DFT results

Formula; System; Theory; Remark; Dissolution energy with respect to a free W atom [eV]
W_i in a-SiCN:H ([H] = 39 at.%); charge state +3, EF at midgap, averaged over the lowest-energy site of each cell; DD-PBE0 on r²SCAN geometries; "not checked against measurements; the glass is a bond-switching model; the glass settled further in some cells; this method may prefer other sites"; 0.57